First-principles data

Formula; Symmetry; Case; Functional; Remark; Result
cubic aluminum arsenide; -; -0.75% biaxial strain in the (110) plane; PET-OMat-S (machine-learned potential); -; "strain energy per atom 1.145 meV atom⁻¹; mean in-plane stress σ_∥ (positive = tensile) -1.064 GPa"
InGa5As6; P31m; +1.5% uniaxial strain along [11-20]; HSE06; without LO-TO splitting; highest-frequency Γ mode without LO–TO splitting 268 cm-1
LiZrIrSi; F-43m; -; PBEsol; -; calculated energy gap 1.4 eV
Co2Fe3; C2/m; +2.4% biaxial strain in the (001) plane, other dimensions held; N12; -; calculated energy gap 0.0 eV
NaLiAg2Sr2S4; Cm; -; r2SCAN; -; "calculated density 4.085 g/cm³; mean distance to the closest neighbouring atom 2.678 angstrom; cell parameter a 15.81 angstrom; unit-cell parameter b 4.297 angstrom; c 7.447 angstrom; angle β between the conventional lattice vectors a and c 118.1 degrees"
Ag2AlBSe4; I-4; -; HSE06; -; calculated energy gap 2.4 eV
InFeNAs; R3m; -; PBEsol; -; formation energy from the elements 0.2 eV atom⁻¹
ordered Mg0.2Cd0.8Se; R3m; -; r2SCAN+D3(BJ)-ATM; -; hole effective mass (harmonic mean over directions) 0.318 mₑ
Ag2As; P4/nmm; -; rMS-RPBEl; -; electronic density of states near the Fermi level (within about 0.2 eV) 0.402 states/eV per atom
AgSnGaF6; P312; at 10 GPa; PBEsol; -; calculated E_g^dir 2.500 eV
Hf2Mn3Fe; R-3m; +2% uniaxial strain along [0001], other dimensions held; r2SCAN; -; net spin moment 0.9 μB/atom
ordered In0.5Al0.5Te; Cm; -; HSE06; -; "cell parameter a 6.901 angstrom; unit-cell parameter b 12.70 angstrom; c 6.869 angstrom; calculated density 5.051 g/cm³; mean distance to the closest neighbouring atom 2.767 angstrom; angle β between the conventional lattice vectors a and c 119.9 degrees"